Relaxed structures from a DFT study of an N vacancy near the interface of Si3N4 on the polar faces of Al0.25Ga0.75N

They can include metastable forms and reference structures, such as a clean host or a free molecule. Learned potentials proposed many of the starting structures, and made any amorphous part.

A periodic cell (Al20Ga55H21N145Si50, charge -4, net moment 1 μB), relaxed in r2SCAN:
291
Lattice="11.4786 0 0 -0.4415 11.4701 0 -0.3003 -0.2072 23.7841" pbc="T T T"
H 7.284 10.459 0.023
N 0.008 6.622 0.525
N 10.062 1.232 0.708
N 9.14 4.395 0.673
N 6.926 1.988 0.797
N 3.785 2.71 0.817
N 0.724 3.497 0.824
N 6.039 5.023 0.753
N 2.063 8.9 0.846
N 10.495 9.701 0.845
N 4.258 11.076 0.771
N 3.051 5.802 0.924
N 8.25 7.37 0.888
N 5.173 8.038 0.881
N 1.579 0.42 0.966
N 7.418 10.442 1.021
Ga 8.678 2.478 1.315
Ga 10.091 7.862 1.321
Ga 3.301 0.893 1.449
Al 0.325 1.667 1.396
Ga 5.633 3.188 1.416
Ga 10.916 4.846 1.395
Ga 7.798 5.561 1.419
Al 4.71 6.265 1.448
Ga 1.742 7.043 1.393
Al 0.776 10.193 1.437
Al 9.187 10.989 1.41
Ga 6.484 0.291 1.458
Ga 2.531 4.092 1.455
Ga 6.923 8.646 1.494
Ga 3.842 9.331 1.503
N 0.318 1.751 3.305
N 8.721 2.52 3.309
N 10.921 4.836 3.301
N 7.767 5.521 3.321
N 10.046 7.83 3.265
N 0.808 10.066 3.336
N 9.172 10.92 3.295
N 6.471 0.21 3.392
N 3.441 0.95 3.391
N 5.603 3.318 3.363
N 2.533 4.056 3.4
N 4.769 6.326 3.361
N 1.682 7.106 3.373
N 6.869 8.628 3.389
N 3.837 9.319 3.42
Ga 8.243 7.335 3.912
Ga 1.632 0.433 3.956
Ga 10.046 1.242 3.976
Ga 6.943 2.016 3.978
Ga 3.851 2.75 4.01
Ga 0.761 3.516 3.989
Ga 9.153 4.294 3.975
Al 6.04 5.056 3.979
Al 2.988 5.828 3.951
Ga -0.102 6.606 4.022
Al 5.167 8.079 4.02
Al 2.08 8.847 4.023
Ga 10.492 9.622 3.975
Ga 7.398 10.419 4.001
Ga 4.293 11.137 4.06
N 6.045 5.03 5.85
N 8.168 7.325 5.776
N 1.655 0.438 5.917
N 10.065 1.232 5.913
N 6.946 1.955 5.93
N 3.854 2.737 5.945
N 0.749 3.535 5.926
N 9.223 4.306 5.901
N 2.942 5.842 5.864
N -0.101 6.559 5.947
N 5.125 8.129 5.885
N 2.11 8.84 5.915
N 10.483 9.624 5.898
N 7.379 10.453 5.926
N 4.326 11.118 6.004
Ga 8.736 2.514 6.542
Ga 2.533 4.048 6.549
Ga 7.829 5.576 6.533
Ga 4.733 6.323 6.528
Al 1.634 7.087 6.532
Al 6.518 0.202 6.562
Ga 3.411 0.95 6.593
Ga 0.351 1.73 6.587
Ga 5.633 3.265 6.559
Al 10.952 4.803 6.559
Ga 9.879 7.843 6.643
Ga 6.941 8.623 6.56
Al 3.841 9.347 6.555
Ga 0.758 10.115 6.598
Ga 9.179 10.905 6.578
N 11.037 4.655 8.425
N 7.813 5.504 8.413
N 1.669 7.07 8.415
N 6.864 8.703 8.443
N 3.861 9.316 8.442
N 6.508 0.242 8.454
N 8.745 2.525 8.473
N 5.608 3.291 8.509
N 2.62 3.997 8.504
N 4.805 6.319 8.479
N 9.185 11.019 8.497
N 3.408 0.994 8.554
N 0.433 1.662 8.552
N 0.802 10.177 8.558
Ga 9.075 7.567 8.9
Ga 9.206 4.363 9.008
Al 6.138 5.062 9.03
Al 5.235 8.101 9.023
Ga 10.079 1.273 9.12
Ga 6.98 2.014 9.085
Al 3.901 2.753 9.111
Ga 0.857 3.472 9.146
Ga 2.998 5.824 9.094
Ga -0.175 6.578 9.098
Ga 2.085 8.831 9.139
Ga 7.444 10.396 9.059
Ga 4.305 11.114 9.062
Al 1.706 0.418 9.193
Ga 10.447 9.622 9.264
N 8.449 7.412 10.846
N 6.173 5.018 10.934
N 5.241 8.094 10.92
N 3.938 2.774 11.02
N 9.237 4.317 10.952
N 7.474 10.431 11.044
N 4.288 11.051 11.018
N 1.745 0.474 11.141
N 10.093 1.328 11.075
N 7.058 1.986 11.069
N 3.018 5.839 11.051
N 0.085 6.592 11.069
N 2.201 8.808 11.119
N 0.859 3.475 11.159
N 10.62 9.86 11.423
Ga 11.008 4.853 11.541
Ga 7.938 5.674 11.485
Ga 4.836 6.281 11.532
Ga 7.067 8.583 11.466
Ga 6.509 0.157 11.569
Al 8.805 2.6 11.563
Ga 5.717 3.261 11.61
Ga 10.193 7.946 11.556
Al 3.958 9.262 11.598
Ga 3.534 0.983 11.682
Al 0.374 1.704 11.671
Al 1.731 7.06 11.714
Ga 2.627 4.066 11.775
Ga 9.165 11.051 11.784
Ga 0.977 10.137 11.921
H 3.951 1.2 13.326
H 0.237 1.542 13.255
N 6.108 -0.028 13.404
N 8.93 2.957 13.381
N 5.037 6.12 13.446
N 7.026 8.29 13.411
N 10.815 5.183 13.483
N 8.104 5.787 13.458
N 10.043 7.808 13.495
N 1.452 7.143 13.597
N 4.107 8.685 13.566
N 5.6 3.169 13.705
N 2.98 4.279 13.66
N 9.012 0.025 13.825
N 1.688 9.836 13.845
H 6.574 3.397 13.934
H 0.001 4.517 13.894
Si 9.155 4.576 13.914
H 4.31 9.628 13.938
Si 8.442 7.423 13.963
Si 5.545 7.626 14.012
Si -0.178 6.834 14.102
Si 4.592 4.666 14.185
H 0.476 2.657 14.283
Si 2.444 8.336 14.329
H 9.323 10.988 14.338
Si 5.537 1.324 14.363
Si 6.954 11.201 14.482
Si 8.815 1.733 14.55
N 0.59 3.369 15.022
N 7.224 1.399 15.119
Si 2.207 3.899 15.117
Si 0.953 10.592 15.1
N 1.56 0.799 15.342
N 10.719 10.625 15.477
N 9.206 4.318 15.594
N 10.105 1.836 15.727
N 3.406 2.734 15.699
N 5.723 7.66 15.741
N 8.493 7.862 15.698
N 4.659 0.441 15.762
N 6.608 10.184 15.789
N 4.746 4.84 15.925
N -0.351 6.787 15.869
Si 10.628 3.454 16.007
N 2.844 8.031 16.03
Si -0.085 0.799 16.059
Si 3.044 1.173 16.127
H 9.078 5.125 16.189
N 1.984 5.245 16.259
Si 7.067 8.593 16.279
Si 9.833 7.583 16.729
Si 4.415 7.931 16.748
Si 4.586 3.346 16.81
N 1.316 10.025 16.755
Si 5.285 10.867 16.768
H 6.436 2.031 16.883
Si 3.49 5.397 17.04
Si 0.525 5.749 16.997
Si -0.348 10.201 17.112
N 11.085 4.219 17.446
Si 2.537 9.157 17.45
N 4.273 9.574 17.394
N 5.737 2.362 17.557
H 6.833 6.045 17.668
N -0.136 0.323 17.771
N 2.6 1.365 17.765
N 10.33 8.916 17.772
N 9.416 6.44 17.933
N 6.864 0.121 18.028
N 3.558 4.009 18.038
N 4.107 6.696 17.951
N 7.098 8.768 18.001
H 2.024 0.642 18.169
H 8.749 2.168 18.291
N 0.626 6.737 18.445
Si 7.943 5.998 18.631
Si 7.391 10.364 18.73
N 9.609 2.216 18.831
Si 2.727 2.742 18.762
Si 10.059 3.887 18.868
Si 5.928 1.285 19.002
Si 10.376 0.726 19.172
N 8.363 4.441 19.191
Si 10.583 6.506 19.22
N 2.131 8.837 19.188
N 9.001 10.685 19.3
Si 10.128 9.309 19.476
Si 6.524 8.131 19.567
Si 4.298 6.278 19.673
N 5.014 -0.079 19.813
N 1.379 3.063 19.786
Si 1.62 7.263 19.796
N 3.885 2.271 19.92
N 10.94 4.959 19.911
N 5.441 4.898 20.016
N 2.591 5.868 20.131
N 7.511 6.858 20.084
N 4.918 7.924 20.127
N 6.431 2.477 20.226
N 9.913 7.776 20.159
N 6.673 9.751 20.179
N 2.184 0.315 20.32
Si 7.127 4.05 20.294
N -0.015 9.902 20.437
Si 1.73 10.066 20.419
Si 1.142 4.648 20.466
Si 3.803 0.728 20.637
Si 4.918 3.359 20.605
Si 4.803 9.735 20.662
N 11.032 1.002 20.756
Si 1.139 1.601 20.816
H -0.362 10.784 20.858
Si 8.711 7.349 21.314
N 0.707 7.346 21.411
H 0.165 8.21 21.378
N 3.146 9.87 21.523
Si 7.283 10.07 21.796
N 7.336 4.318 22.033
N 8.429 0.21 22.069
N 4.488 3.635 22.246
N 0.764 4.792 22.174
N 9.547 5.991 22.189
N 8.203 8.701 22.177
H 7.638 0.82 22.3
N 4.08 0.938 22.316
N 1.665 2.274 22.338
N 5.534 10.138 22.263
N 10.103 2.979 22.392
H 5.454 6.125 22.376
Si 9.953 1.113 22.485
Si -0.17 6.208 22.501
Si 8.955 4.349 22.691
Si 5.742 4.737 22.792
Si 4.047 10.822 22.812
Si 3.392 2.397 22.882
Si 0.34 3.289 22.878
H 4.877 7.883 23.645
H 1.833 8.674 23.609
H 10.139 9.521 23.605
H 7.906 7.325 23.661

A periodic cell (Al20Ga55H21N145Si50, charge -3), relaxed in r2SCAN:
291
Lattice="11.4786 0 0 -0.4415 11.4701 0 -0.3003 -0.2072 23.7841" pbc="T T T"
H 7.481 10.511 0.076
N 0 6.611 0.54
N 9.131 4.39 0.689
N 3.77 2.71 0.819
N 0.706 3.475 0.83
N 6.029 5.022 0.764
N 4.26 11.076 0.779
N 6.91 1.994 0.851
N 8.246 7.364 0.914
N 5.168 8.037 0.903
N 2.048 8.9 0.888
N 10.483 9.7 0.926
N 3.038 5.794 0.971
N 1.581 0.412 1.067
N 7.436 10.436 1.082
N 10.009 1.212 1.165
Ga 10.09 7.854 1.33
Al 0.283 1.645 1.428
Ga 8.665 2.465 1.369
Ga 5.612 3.187 1.421
Ga 10.905 4.822 1.4
Ga 7.796 5.551 1.427
Ga 1.726 7.038 1.399
Ga 6.497 0.282 1.459
Ga 3.306 0.894 1.461
Ga 2.497 4.073 1.451
Al 4.705 6.261 1.45
Ga 6.923 8.645 1.502
Ga 3.836 9.336 1.504
Al 0.758 10.189 1.494
Al 9.19 10.973 1.568
N 10.916 4.829 3.328
N 7.76 5.525 3.349
N 10.044 7.807 3.298
N 6.482 0.195 3.418
N 3.456 0.947 3.416
N 0.348 1.763 3.384
N 8.684 2.542 3.409
N 5.584 3.316 3.382
N 2.52 4.053 3.415
N 4.766 6.322 3.374
N 1.675 7.104 3.401
N 6.868 8.613 3.42
N 3.837 9.318 3.432
N 0.788 10.052 3.407
N 9.177 10.841 3.452
Ga 10.045 1.233 3.93
Al 2.985 5.82 3.929
Ga 8.249 7.328 3.922
Ga 1.639 0.438 3.954
Ga 6.924 2.014 3.989
Ga 3.837 2.751 4.01
Ga 0.756 3.518 4.016
Ga 9.149 4.294 3.995
Al 6.029 5.047 3.971
Ga -0.104 6.594 4.023
Al 5.159 8.071 4.006
Al 2.085 8.847 4.029
Ga 7.39 10.403 4.036
Ga 10.496 9.563 4.061
Ga 4.301 11.138 4.06
N 8.191 7.312 5.82
N 1.659 0.441 5.935
N 10.071 1.192 5.94
N 9.226 4.304 5.948
N 6.037 5.017 5.856
N 2.946 5.842 5.861
N 5.131 8.121 5.889
N 2.136 8.849 5.925
N 6.938 1.945 5.962
N 3.842 2.743 5.956
N 0.731 3.56 5.98
N -0.092 6.57 5.979
N 10.493 9.528 6.028
N 7.381 10.434 5.983
N 4.337 11.124 6.018
Ga 8.744 2.479 6.519
Ga 2.529 4.055 6.547
Ga 7.805 5.528 6.483
Ga 4.726 6.313 6.515
Al 1.667 7.102 6.509
Ga 6.92 8.619 6.498
Al 3.861 9.361 6.541
Al 6.521 0.198 6.569
Ga 3.416 0.954 6.589
Ga 0.351 1.733 6.577
Ga 5.62 3.246 6.553
Al 10.948 4.834 6.583
Ga 0.796 10.125 6.603
Ga 9.204 10.868 6.59
Ga 9.909 7.741 6.707
N 7.773 5.485 8.416
N 1.742 7.133 8.392
N 6.939 8.61 8.441
N 3.952 9.337 8.429
N 6.562 0.203 8.47
N 8.78 2.477 8.473
N 5.619 3.276 8.512
N 2.605 4.023 8.509
N 10.986 4.912 8.473
N 4.812 6.315 8.478
N 0.946 10.273 8.55
N 3.452 1.028 8.554
N 0.427 1.737 8.562
N 9.292 10.817 8.552
Ga 8.407 7.326 8.806
Ga 9.207 4.321 9.005
Al 6.087 5.025 9.047
Al 5.237 8.083 9.026
Ga 10.113 1.184 9.116
Ga 6.994 1.998 9.087
Al 3.898 2.776 9.118
Ga 0.815 3.582 9.136
Ga 3.001 5.835 9.092
Ga -0.087 6.92 9.084
Ga 2.184 8.891 9.123
Ga 7.477 10.376 9.082
Ga 4.328 11.141 9.073
Al 1.749 0.507 9.195
Ga 10.738 9.549 9.292
N 8.432 7.404 10.795
N 9.215 4.321 10.935
N 6.156 5.019 10.938
N 5.246 8.094 10.912
N 3.928 2.79 11.02
N 2.99 5.86 11.043
N 0.017 6.649 10.999
N 7.473 10.414 11.047
N 4.289 11.059 11.019
N 1.738 0.496 11.137
N 10.091 1.311 11.059
N 7.055 1.985 11.062
N 0.839 3.514 11.142
N 2.217 8.822 11.095
N 10.622 9.831 11.356
Al 8.804 2.592 11.548
Ga 10.985 4.884 11.501
Ga 7.912 5.656 11.515
Ga 4.811 6.284 11.542
Ga 7.048 8.583 11.5
Ga 6.506 0.16 11.578
Ga 5.706 3.251 11.624
Ga 10.149 7.951 11.587
Al 3.966 9.274 11.608
Ga 3.528 0.995 11.712
Al 0.369 1.731 11.655
Al 1.7 7.088 11.683
Ga 2.617 4.08 11.778
Ga 9.17 11.045 11.778
Ga 0.998 10.148 11.905
H 0.225 1.565 13.233
H 3.89 1.183 13.31
N 6.119 -0.014 13.407
N 8.938 2.96 13.353
N 10.816 5.198 13.443
N 5.041 6.121 13.437
N 7.026 8.277 13.405
N 8.106 5.783 13.451
N 10.022 7.811 13.489
N 2.983 4.295 13.65
N 1.43 7.153 13.557
N 4.111 8.686 13.55
N 5.609 3.164 13.705
N 9.03 0.012 13.795
N 1.691 9.833 13.801
H 6.582 3.402 13.929
H 0.009 4.532 13.851
Si 9.167 4.572 13.902
H 4.305 9.623 13.942
Si 8.43 7.418 13.986
Si 5.538 7.625 14.019
Si -0.186 6.837 14.102
Si 4.592 4.669 14.187
H 0.487 2.68 14.262
Si 2.44 8.33 14.312
H 9.345 10.986 14.323
Si 5.587 1.336 14.396
Si 8.842 1.734 14.525
Si 6.974 11.197 14.479
N 0.597 3.395 14.997
N 7.263 1.4 15.111
Si 2.213 3.914 15.114
Si 0.974 10.598 15.067
N 1.587 0.805 15.296
N 10.737 10.627 15.414
N 9.218 4.317 15.575
N 10.135 1.842 15.675
N 3.421 2.752 15.682
N 5.722 7.668 15.733
N 8.486 7.853 15.699
N 4.68 0.463 15.751
N 6.619 10.186 15.782
N 4.756 4.857 15.914
N -0.353 6.786 15.854
Si -0.061 0.801 16.004
Si 10.643 3.458 15.999
N 2.845 8.031 16.002
Si 3.058 1.19 16.106
H 9.072 5.114 16.181
N 1.992 5.257 16.25
Si 7.065 8.596 16.291
Si 9.833 7.578 16.731
Si 4.41 7.938 16.741
N 1.317 10.021 16.713
Si 4.604 3.362 16.801
Si 5.293 10.876 16.773
H 6.473 2.056 16.902
Si 3.497 5.408 17.037
Si 0.53 5.753 16.997
Si -0.35 10.2 17.061
N -0.383 4.227 17.432
Si 2.53 9.162 17.439
N 4.263 9.584 17.365
N 5.754 2.385 17.551
N -0.127 0.328 17.697
N 2.601 1.379 17.737
H 6.843 6.044 17.668
N 10.331 8.923 17.738
N 9.422 6.437 17.93
N 4.107 6.708 17.943
N 6.842 0.131 18.024
N 3.576 4.019 18.024
N 7.087 8.774 17.999
H 2.044 0.649 18.155
H 8.686 2.21 18.259
N 0.626 6.75 18.432
Si 7.947 6.003 18.64
N 9.589 2.232 18.723
Si 7.378 10.377 18.73
Si 2.762 2.746 18.75
Si 10.057 3.895 18.857
Si 5.893 1.304 19.015
Si 10.365 0.748 19.065
N 8.372 4.451 19.204
Si 10.589 6.51 19.226
N 2.13 8.846 19.171
N 9.004 10.703 19.235
Si 10.125 9.323 19.447
Si 6.526 8.136 19.573
Si 4.302 6.283 19.677
N 5.02 -0.1 19.818
N 1.444 3.086 19.786
Si 1.621 7.271 19.791
N 3.963 2.236 19.86
N 10.959 4.956 19.898
N 5.441 4.901 20.016
N 2.596 5.882 20.127
N 7.515 6.865 20.084
N 9.906 7.794 20.142
N 4.918 7.927 20.123
N 6.456 2.481 20.238
N 6.682 9.751 20.18
N 2.198 0.326 20.296
Si 7.137 4.06 20.31
N -0.014 9.92 20.395
Si 1.731 10.076 20.406
Si 1.159 4.653 20.483
Si 3.815 0.713 20.639
N 11.05 1.065 20.603
Si 4.934 3.357 20.609
Si 4.805 9.73 20.67
Si 1.16 1.62 20.78
H -0.361 10.788 20.828
Si 8.715 7.361 21.323
N 0.698 7.342 21.399
H 0.147 8.2 21.367
N 3.137 9.873 21.52
Si 7.283 10.077 21.805
N 8.472 0.188 22.006
H 7.72 0.882 22.044
N 7.324 4.339 22.046
N 4.477 3.631 22.241
N 0.764 4.776 22.187
N 9.546 6.005 22.192
N 8.19 8.697 22.193
N 4.079 0.94 22.316
Si 10.141 0.997 22.294
N 1.664 2.269 22.321
N 5.529 10.129 22.269
N 10.081 3 22.355
H 5.418 6.127 22.391
Si -0.174 6.193 22.502
Si 8.955 4.339 22.689
Si 5.731 4.741 22.797
Si 4.048 10.821 22.815
Si 3.375 2.395 22.879
Si 0.294 3.246 22.873
H 1.795 8.695 23.649
H 7.909 7.321 23.684
H 4.882 7.888 23.666
H 10.118 9.597 23.691

A periodic cell (Al20Ga55H21N145Si50, charge -3), relaxed in r2SCAN:
291
Lattice="11.4786 0 0 -0.4415 11.4701 0 -0.3003 -0.2072 23.7841" pbc="T T T"
H 7.328 10.339 0.009
N 10.197 1.183 0.474
N 0.039 6.619 0.524
N 9.167 4.393 0.66
N 6.987 1.966 0.758
N 3.829 2.699 0.829
N 0.751 3.504 0.826
N 6.085 5.011 0.755
N 2.116 8.893 0.834
N 10.559 9.668 0.818
N 4.301 11.069 0.77
N 1.631 0.396 0.93
N 3.102 5.79 0.895
N 8.299 7.359 0.899
N 5.234 8.032 0.886
N 7.479 10.42 1.002
Ga 8.733 2.484 1.26
Ga 10.136 7.846 1.344
Ga 6.538 0.267 1.434
Al 0.406 1.662 1.365
Ga 5.689 3.172 1.406
Ga 10.945 4.852 1.394
Ga 7.833 5.559 1.44
Al 4.755 6.258 1.444
Ga 1.797 7.036 1.371
Al 0.827 10.173 1.44
Al 9.26 10.948 1.353
Ga 3.349 0.878 1.451
Ga 2.58 4.093 1.459
Ga 6.98 8.625 1.529
Ga 3.895 9.318 1.499
N 8.789 2.49 3.247
N 0.358 1.737 3.267
N 5.658 3.304 3.349
N 10.958 4.815 3.282
N 7.819 5.516 3.339
N 1.747 7.103 3.338
N 10.1 7.811 3.276
N 0.837 10.056 3.339
N 9.239 10.904 3.257
N 6.524 0.197 3.366
N 3.481 0.939 3.384
N 2.575 4.047 3.392
N 4.821 6.316 3.35
N 6.935 8.609 3.42
N 3.891 9.313 3.411
Al 3.039 5.821 3.941
Ga 1.672 0.421 3.956
Ga 10.101 1.216 3.966
Ga 6.998 2.001 3.955
Ga 3.897 2.741 4.001
Ga 0.799 3.506 3.981
Ga 9.202 4.274 3.963
Al 6.088 5.047 3.979
Ga -0.029 6.58 3.998
Ga 8.323 7.322 3.979
Al 5.214 8.069 4.018
Al 2.129 8.842 4.008
Ga 10.536 9.579 4.028
Ga 7.455 10.415 3.99
Ga 4.342 11.131 4.05
N 6.099 5.025 5.849
N 3.018 5.828 5.84
N 1.686 0.433 5.904
N 10.101 1.206 5.9
N 6.991 1.952 5.907
N 3.895 2.735 5.931
N 0.784 3.512 5.921
N 9.26 4.288 5.893
N 0.03 6.483 5.874
N 8.278 7.331 5.855
N 5.171 8.127 5.882
N 2.16 8.845 5.89
N 7.419 10.451 5.918
N 10.513 9.555 5.975
N 4.369 11.125 5.99
Ga 8.777 2.497 6.534
Ga 5.672 3.259 6.548
Ga 2.571 4.05 6.533
Al 11.002 4.805 6.539
Ga 7.875 5.569 6.522
Ga 4.782 6.318 6.53
Al 1.719 7.081 6.5
Ga 6.978 8.625 6.523
Al 3.879 9.356 6.544
Al 6.555 0.205 6.551
Ga 3.442 0.951 6.585
Ga 0.387 1.72 6.586
Ga 0.802 10.106 6.611
Ga 9.221 10.876 6.59
Ga 10.07 7.729 6.886
N 6.538 0.254 8.446
N 11.021 4.803 8.421
N 7.825 5.566 8.434
N 1.873 7.107 8.369
N 6.821 8.718 8.44
N 3.897 9.363 8.428
N 3.436 1.027 8.543
N 0.437 1.72 8.549
N 8.77 2.535 8.466
N 5.635 3.302 8.5
N 2.63 4.012 8.488
N 4.86 6.324 8.48
N 0.865 10.246 8.542
N 9.22 10.964 8.508
Ga -0.046 6.887 8.887
Ga 8.444 7.6 8.887
Ga 9.224 4.378 9.006
Al 6.144 5.061 9.045
Al 5.189 8.114 9.034
Ga 10.101 1.248 9.116
Ga 7 2.026 9.089
Al 3.912 2.776 9.104
Ga 0.838 3.557 9.123
Ga 3.055 5.821 9.091
Ga 2.119 8.888 9.115
Ga 7.457 10.428 9.078
Ga 4.321 11.147 9.059
Al 1.721 0.469 9.185
Ga 10.505 9.483 9.266
N 9.201 4.337 10.948
N 6.134 5.027 10.944
N -0.008 6.676 10.904
N 8.348 7.404 10.881
N 5.205 8.111 10.93
N 3.921 2.799 11.018
N 2.976 5.865 11.048
N 4.276 11.076 11.017
N 1.73 0.513 11.138
N 10.081 1.344 11.068
N 7.047 2.003 11.073
N 0.83 3.526 11.134
N 2.178 8.85 11.107
N 7.455 10.442 11.056
Ga 10.976 4.925 11.457
Ga 7.884 5.666 11.527
Ga 4.793 6.295 11.547
Ga 10.117 7.988 11.517
Ga 7.007 8.613 11.525
N 10.592 9.884 11.456
Ga 6.493 0.178 11.58
Al 8.798 2.613 11.567
Ga 5.697 3.27 11.623
Al 1.657 7.103 11.643
Al 3.926 9.289 11.605
Ga 3.518 1.008 11.668
Al 0.36 1.748 11.656
Ga 2.597 4.092 11.77
Ga 9.155 11.073 11.788
Ga 0.945 10.17 11.914
H 0.239 1.587 13.242
H 3.953 1.224 13.338
N 6.082 -0.025 13.41
N 8.925 2.958 13.389
N 10.793 5.21 13.428
N 6.979 8.295 13.442
N 8.063 5.781 13.48
N 4.995 6.125 13.459
N 1.397 7.168 13.545
N 9.989 7.809 13.469
N 4.063 8.699 13.572
N 5.572 3.181 13.712
N 2.949 4.276 13.661
N 8.983 0.044 13.846
H -0.012 4.54 13.816
Si 9.145 4.584 13.901
N 1.631 9.856 13.867
H 6.541 3.408 13.957
Si 8.401 7.422 13.967
Si 5.495 7.631 14.027
H 4.267 9.637 13.954
Si -0.222 6.851 14.078
Si 4.556 4.666 14.195
H 0.427 2.666 14.272
Si 2.391 8.348 14.314
Si 5.486 1.327 14.355
H 9.288 11.001 14.355
Si 6.923 11.218 14.495
Si 8.782 1.746 14.572
N 0.544 3.385 15.008
N 7.183 1.413 15.128
Si 2.164 3.896 15.111
Si 0.895 10.605 15.127
N 1.5 0.811 15.388
N 10.663 10.645 15.546
N 9.199 4.345 15.581
N 3.355 2.728 15.709
N 8.463 7.869 15.7
N 4.615 0.435 15.769
N 10.058 1.848 15.782
N 5.686 7.656 15.753
N 6.57 10.186 15.791
N 4.702 4.83 15.942
N -0.383 6.799 15.858
Si 10.6 3.467 16.006
N 2.801 8.039 16.022
Si -0.132 0.815 16.126
Si 3.003 1.168 16.146
H 9.053 5.147 16.176
N 1.945 5.247 16.252
Si 7.032 8.596 16.274
Si 9.802 7.59 16.727
Si 4.37 7.924 16.746
Si 4.53 3.336 16.824
N 1.281 10.037 16.781
Si 5.244 10.861 16.764
H 6.38 2.029 16.878
Si 3.441 5.388 17.046
Si 0.49 5.756 16.987
Si -0.373 10.208 17.162
Si 2.505 9.156 17.45
N 4.242 9.566 17.402
N 11.057 4.21 17.458
N 5.685 2.349 17.564
H 6.804 6.046 17.677
N 2.579 1.347 17.797
N 10.296 8.916 17.795
N -0.165 0.324 17.866
N 9.392 6.442 17.931
N 6.849 0.118 18.028
N 4.057 6.691 17.952
N 7.082 8.764 18
N 3.491 3.998 18.052
H 2.004 0.62 18.192
N 0.6 6.74 18.438
H 8.753 2.131 18.467
Si 7.922 5.993 18.63
Si 7.363 10.355 18.727
Si 2.66 2.731 18.788
Si 10.051 3.884 18.891
Si 5.915 1.274 18.992
N 9.624 2.204 18.989
N 8.342 4.427 19.178
Si 10.56 6.509 19.212
N 2.104 8.835 19.194
Si 10.348 0.683 19.28
N 8.967 10.666 19.365
Si 10.102 9.29 19.493
Si 6.494 8.122 19.56
Si 4.267 6.272 19.668
N 4.97 -0.06 19.802
N 1.278 3.02 19.813
Si 1.596 7.257 19.792
N 10.914 4.973 19.922
N 3.787 2.305 19.988
N 5.416 4.898 20.011
N 2.557 5.85 20.126
N 7.491 6.856 20.088
N 4.889 7.917 20.123
N 6.386 2.477 20.213
N 9.895 7.763 20.167
N 6.628 9.75 20.165
Si 7.1 4.045 20.281
N 2.134 0.309 20.363
Si 1.712 10.053 20.433
Si 1.106 4.644 20.462
N -0.035 9.88 20.451
Si 3.766 0.74 20.646
Si 4.884 3.366 20.605
Si 4.774 9.736 20.651
Si 1.118 1.588 20.903
N 10.979 0.924 20.998
H -0.393 10.698 20.962
Si 8.688 7.361 21.314
N 0.698 7.356 21.412
H 0.157 8.22 21.373
N 3.132 9.871 21.525
Si 7.25 10.086 21.765
N 8.359 0.273 22.015
N 7.343 4.311 22.019
N 0.76 4.815 22.172
N 9.538 6.016 22.202
N 8.197 8.738 22.157
N 4.068 0.933 22.323
N 4.504 3.637 22.261
N 5.522 10.144 22.251
H 7.565 0.806 22.393
Si 9.803 1.241 22.391
N 1.666 2.289 22.383
N 10.104 3.021 22.369
H 5.472 6.124 22.381
Si -0.17 6.231 22.505
Si 8.951 4.389 22.683
Si 5.76 4.736 22.797
Si 4.045 10.821 22.813
Si 3.42 2.402 22.898
Si 0.367 3.336 22.895
H 1.884 8.683 23.597
H 10.211 9.45 23.579
H 7.946 7.304 23.673
H 4.954 7.883 23.65
